Simulation summary

Within LAK, TiRuSi (No. 62) (relaxed using the r2SCAN functional, b the shortest axis and c the longest) is found to have a ballistic conductance per area (across the (001) plane) of 0.114 ×10¹⁵ S/m², a ballistic conductance per area (across the (100) plane) of 0.0864 ×10¹⁵ S/m², a ballistic conductance per area (across the (010) plane) of 0.109 ×10¹⁵ S/m², a ballistic conductance per area (across the (110) plane) of 0.102 ×10¹⁵ S/m², a ballistic conductance per area (across the (101) plane) of 0.102 ×10¹⁵ S/m² and a ballistic conductance per area (across the (011) plane) of 0.116 ×10¹⁵ S/m².
Within DFT (r2SCAN), a hydrogen interstitial defect paired with a hydrogen interstitial defect in diamond-cubic germanium (at the measured lattice, charge 0, atom: Ge with 4 Ge at 2.44 to 2.45 Å, 4.8 Å from the defect) is found to have a Bader charge of Ge (ground state) of -0.01 e and a change in the Bader charge of Ge (from the perfect crystal) of -0.01 e.
Within HSE06+D3(BJ), a dangling O bond (O bonded to only one Hf) near the amorphous HfO2/single-layer WS2 interface (1.4 Å into the amorphous HfO2 from interface 1, total charge 0, reaction: O-H + H′2 → O-H′ + HH′) (remark: one path at one site in one model; not checked against measurements) is found to have an energy of the initial state relative to the neutral passivated site alone and H2 in the gas of -0.07 eV, an energy of the transition state relative to the neutral passivated site alone and H2 in the gas of 1.56 eV and an energy of the final state relative to the neutral passivated site alone and H2 in the gas of 0.00 eV.
Within ωB97M-V//ωB97X-D3(BJ), the gas-phase dissociative electron attachment e⁻ + SiF2(NiPr2) → SiF2 + NiPr2⁻ (remark: not checked against measurements) is found to have a thermochemical threshold energy at 0 K of 1.08 eV.
The reaction La* + Hhfac(g) → La(hfac)* + H* (on O) at a top La atom (originally bonded to 6 O) on bare hexagonal La2O3(0001) (1.20 nm² cell) was studied in ωB97M-V//r2SCAN+rVV10 (remark: not checked against measurements), where its reaction energy of the ligand's uptake equals -2.45 eV.
Within hybrid DFT (HSE06), interstitial F in amorphous InGaZnO4 (at a site where it rests at charge -1 as a fluoride ion, with F bonded to Ga at 2.06 Å, Ga at 2.23 Å, In at 2.24 Å, In at 2.61 Å, Fermi level at the conduction band minimum, against ½F2) (remark: a learned potential made the glass; not checked against measurements; one site in one model) is found to have a formation energy (charge -1) of -2.76 eV.
the gas-phase reaction Sr(dmamp)2 → Sr(dmamp) + dmamp (dmamp: 1-dimethylamino-2-methyl-2-propoxo) was studied in PBE0-D3(BJ), where its Sr-O distance to the leaving ligand in the reactant equals 2.246 Å, its Sr-N distance to the leaving ligand in the reactant equals 2.674 Å, its total Wiberg-Mayer bond order to the leaving ligand equals 0.36, its Bader charge on the leaving ligand in the reactant equals -0.81 e and its electronic dissociation energy to unrelaxed fragments equals 453 kJ/mol.
Within HSE06 on r2SCAN+rVV10 geometries, layered hexagonal (held flat) GaN with Gd on 8.33% of the cation sites (clamped to the wurtzite phase's (0001) plane at -3% biaxial strain, one quasi-random Ga44Gd4N48 cell) (remark: not checked against measurements) is found to have an energy relative to the wurtzite film of 564.2 meV per formula unit.
Within rev-vdW-DF2, N2* cracking to 2 atomic N* on a RhAl(110) slab with an Al/Rh mixed termination (remark: a much lower path may exist) is found to have a N-N distance in the transition state (breaking bond) of 2.00 Å, a magnitude of the transition state's imaginary frequency (rigid slab) of 365 cm-1, a net Bader charge on the adsorbate in the transition state of -2.20 e and a zero-point correction to the forward barrier of -0.07 eV.
Within r2SCAN+rVV10, polar orthorhombic (Pca21) HfO2 with Si on 6.25% of the cation sites ((111) film at +2% biaxial strain, one quasi-random Hf30Si2O64 cell, single domain, axis 1 the long one and 3 along the polarization as counted from fluorite) (remark: not checked against measurements; the polar phase is strongly distorted) is found to have an elastic constant C11 of 227 GPa, an elastic constant C22 of 350 GPa, an elastic constant C33 of 354 GPa, an elastic constant C23 of 114 GPa, an elastic constant C13 of 47 GPa and an elastic constant C12 of 89 GPa.
Within r2SCAN+rVV10, BiMe3 adsorbed on α-cristobalite SiO2(101) with 4.9 single silanols per nm² (0.61 intact molecules per nm²) is found to have a net Bader charge on the adsorbate of 0.03 e and a vacuum level shift on adsorption of -0.13 eV.
Within hybrid DFT (HSE06), Bi on Ga's site in free-standing monolayer GaS is found to have a most stable charge with Fermi level in mid gap of 0.00 e, a highest stable charge of 2 e and a lowest stable charge of -1 e.
the aqueous cleavage of the Si-O bond of Si-OH at a corner of the cage Si4O6, whose other corners bear H (a cluster model of SiO2) by H3PO4 (3 additional explicit H₂O, etchant at 1 mol L⁻¹, alternative pathway (associative) rather than the lowest found) was studied in LC-ωPBE-D3(BJ)/SMD//B3LYP-D4 (remark: this method missed its lab check), where its Gibbs energy barrier at 25 °C (largest rise from the reactants or any minimum reached first) equals 48.3 kJ/mol.
Within r2SCAN+rVV10, a surface W atom (bonded to 10 W, and to Cl and Ta of the adsorbate; 0.1 Å above the adsorbate-free surface's top heavy atom; one of 3 alike) beside reacted TaCl5 (split into Cl4Ta (on W) and Cl (on W)) on bare W(110) slab (adsorption density 0.88 nm⁻²) (remark: other products may be lower) is found to have a shortest bond length W-W of 2.74 Å, a longest bond length W-W of 3.20 Å, a bond length W-Cl (to the adsorbate) of 2.51 Å and a bond length W-Ta (to the adsorbate) of 3.12 Å.
Within ωB97M-V//ωB97X-D3(BJ), the gas-phase dissociation aniline⁺ → Ph⁺ + NH2 (remark: not checked against measurements) is found to have a dissociation energy at 0 K of 4.98 eV.
the loss of one H atom from adsorbed CH3CCHCCH3 to the Al/Ir-terminated IrAl(110) surface, leaving CH3CCHCCH2* and H* was studied in optB88-vdW//rev-vdW-DF2 (remark: the same calculation in rev-vdW-DF2 missed its lab check), where its activation barrier from the adsorbed reactant equals 1.22 eV.
single Co atom on free-standing monolayer 1H-MoTe2 with a single Mo vacancy was studied in r2SCAN+rVV10 (remark: this method missed its lab check), where its binding energy (at its deepest site, against the free atom, positive if bound) equals 6.68 eV, its energy relative to bulk Co (at its deepest site) equals -1.79 eV and its energy relative to an adatom on the pristine sheet (at its deepest site) equals -4.66 eV.
wurtzite Al0.83Sc0.17N with 12.5% Lu on the cation sublattice (stress-free, Al34Sc8Lu6N48 SQS supercell, one configuration, monodomain) was studied in DFT (PBEsol) (remark: not checked against measurements), where its elastic constant C11 equals 289 GPa, its elastic constant C12 equals 146 GPa, its elastic constant C13 equals 128 GPa, its elastic constant C33 equals 207 GPa and its elastic constant C44 equals 94 GPa.
a (Si2Ga)≡N• dangling bond near the Si3N4/polar Al0.25Ga0.75N interfaces (1.4 Å into the amorphous Si3N4 from interface 1, the metal face, (0001), of Al0.25Ga0.75N against Si3N4) was studied in TASK (remark: one site in one model; shallow levels aren't counted), where its stable charge with the Fermi level at the VBM of Al0.25Ga0.75N equals 0.00 e and its stable charge with the Fermi level at the CBM of Al0.25Ga0.75N equals -1 e.
the bcc Mo(110) / Al2Mo-terminated R-3c Al5Mo(0001) junction (bottom-up, matched 15:5 in-plane cells, ≤ 2.7% lattice strain, aligned close-packed directions) was studied in DFT (PBEsol) (remark: the same calculation in r2SCAN missed its lab check; an idealized interface), where its work of adhesion (between the lower Mo and the upper Al5Mo) equals 4.52 J/m².
the reaction Al(C2H5)3(g) + Co(CO)3(NO)(g) → CoAl(s) + 3 C2H4(g) + 3 CO(g) + 3/2 H2(g) + NO(g) was studied in r2SCAN+rVV10//rev-vdW-DF2 (remark: this method missed its lab check, putting depositions too far uphill), where its electronic reaction energy equals 5.51 eV, its reaction free energy with each gas at 1 bar (200 °C) equals 0.83 eV, its reaction free energy with each gas at 1 bar (300 °C) equals -0.02 eV and its reaction free energy with each gas at 1 bar (400 °C) equals -0.86 eV.
A hafnium substitutional on ruthenium in B2 ruthenium monoaluminide was studied in DFT (PBEsol) (remark: not checked against measurements), where its relaxation volume equals 9.4 Å³, its slope of the formation energy with tensile biaxial strain in the (001) plane equals -135 meV/% and its slope of the formation energy with tensile strain under uniaxial stress along [100] equals -46 meV/%.
Within scalar-relativistic r2SCAN, a free pair of neutral sulfur and germanium atoms (lowest-energy electronic solution found, vs. two non-interacting atoms) (remark: not checked against measurements) is found to have an interaction energy (1.8 Å apart) of -4.914 eV.
An O atom (bonded to 1 In, 1 Ga and 1 Zn; 3.54 Å from the defect) at interstitial H (charge +1; as a hydroxyl; nearest metals Zn at 2.4 Å, In at 2.6 Å, In at 2.7 Å, Zn at 2.8 Å and Ga at 2.9 Å) in amorphous In-Ga-Zn oxide (In:Ga:Zn = 2:2:1) was studied in DFT (r2SCAN) (remark: such values missed their lab check; a learned potential made the glass; the sign means little, as η is near 1), where its quadrupole coupling C_Q of ¹⁷O equals -5.07 MHz and its field-gradient asymmetry η equals 0.99.